Computed values

r2SCAN+rVV10 predicts that Au(111)/NbN(110) has a spacing of 2.21 Å.

r2SCAN+rVV10 gives Pb(001)/anatase-structured TiO₂(001) a spacing of 1.63 Å.

r2SCAN+rVV10 predicts that Sn(100)/ZrO2-ended BaZrO₃(001) has a spacing of 2.56 Å.

r2SCAN+rVV10 predicts that Cu₃Au(111)/SnO2-ended BaSnO₃(001) has a spacing of 2.07 Å.

r2SCAN+rVV10 predicts that Pt(001)/KTaO₃(110) has a spacing of 1.89 Å.

r2SCAN+rVV10 gives CoAl(110)/Sc₂O₃(110) a spacing of 1.25 Å.

r2SCAN+rVV10 gives Pt(111)/YOF(0001) a spacing of 2.56 Å.

r2SCAN+rVV10 predicts that In(101)/CaO(001) has a spacing of 2.78 Å.

r2SCAN+rVV10 gives Ni(001)/Nb₂O₅(100) a spacing of 1.68 Å.

r2SCAN+rVV10 gives Al(001)/AlF₃(011̄2) a spacing of 1.77 Å.

r2SCAN+rVV10 predicts that Cu(111)/LaAlO₃(101̄0) has a spacing of 1.69 Å.

r2SCAN+rVV10 gives Bi(0001)/rutile-structured TiO₂(101) a spacing of 2.56 Å.

r2SCAN+rVV10 predicts that Ni(111)/CdF₂(111) has a spacing of 2.09 Å.

r2SCAN+rVV10 gives Cu(001)/rock salt-structured TaN(110) a spacing of 2.01 Å.

r2SCAN+rVV10 gives NiAl(110)/TiC(110) a spacing of 1.62 Å.

r2SCAN+rVV10 predicts that Cu(111)/BaO-ended BaZrO₃(001) has a spacing of 2.56 Å.

r2SCAN+rVV10 gives Sn(100)/MgO(110) a spacing of 2.47 Å.

r2SCAN+rVV10 predicts that Au(111) on Ca-ended CaTiO3(010) (orthorhombic perovskite structure) has a spacing of 2.57 Å.

r2SCAN+rVV10 gives Ag(001)/rock salt-structured TaN(001) a spacing of 2.44 Å.

r2SCAN+rVV10 predicts that Fe(110)/CaMoO₄(001) has a spacing of 1.38 Å.

r2SCAN+rVV10 predicts that Ir(001)/Sr-ended SrHfO₃(010) has a spacing of 2.28 Å.

r2SCAN+rVV10 predicts that Ir(111) on HfSiO4(100) (zircon structure) has a spacing of 2.02 Å.

r2SCAN+rVV10 predicts that W(110)/CaO(001) has a spacing of 2.46 Å.

r2SCAN+rVV10 gives Ta(110)/rutile-structured TiO₂(100) a spacing of 1.36 Å.

r2SCAN+rVV10 gives Pt(111)/Bi₂O₃(010) a spacing of 2.16 Å.

r2SCAN+rVV10 predicts that Ag(001) on TiO2(100) (rutile structure) has a spacing of 2.21 Å.

r2SCAN+rVV10 gives Au(111) on HfO2(101) (tetragonal zirconia structure) a spacing of 2.35 Å.

r2SCAN+rVV10 predicts that In(101)/MgWO₄(010) has a spacing of 2.82 Å.

r2SCAN+rVV10 predicts that Nb(110)/LiF(001) has a spacing of 2.59 Å.

r2SCAN+rVV10 predicts that Ni(001)/baddeleyite-structured HfO₂(1̄11) has a spacing of 1.38 Å.

r2SCAN+rVV10 predicts that Pd(111) on In2O3(0001) (corundum structure) has a spacing of 2.15 Å.

r2SCAN+rVV10 predicts that Ag(001)/MgGa₂O₄(001) has a spacing of 2.48 Å.